Calculated properties

strontium-doped monoclinic HfO2 (P21/c) with a dopant cation fraction of 6.25%, compensating oxygen vacancies at a site fraction of 3.12% and the dopants filling neighboring cation planes one by one along the polar phase's c direction, Hf30Sr2O62 supercell, zero stress
functional: r²SCAN+rVV10
mean bond length at Sr sites: 2.361 Å
mean bond length at O sites: 2.131 Å